{"formula": "defect complex of an oxygen vacancy and an added chlorine atom near the a-HfO2/a-SiO2 heterointerface", "case": "at a depth of 1.2 Å in amorphous HfO2 from interface 1", "xc": "HSE", "remark": "one site in one model; the glass itself may hold the carrier; includes a wider rearrangement of the stack; this method missed its lab check", "Fermi level above the amorphous HfO2 VBM at which charge states +1 and -1 have equal formation energy [eV]": 4.84}
{"formula": "a-HfO2/a-Al2O3 interface with a nearby oxygen vacancy", "case": "layer: amorphous Al2O3, distance from interface 1: 5.0 Å, bonded atoms: 3 Al", "xc": "HISS", "remark": "one site in one model; a metastable level in HSE06; includes a wider rearrangement of the stack; not converged with the cell's size; an unsure charge correction; the same calculation in HSE06 missed its lab check", "Fermi level above the amorphous HfO2 VBM at which charge states +1 and 0 have equal formation energy [eV]": 3.99}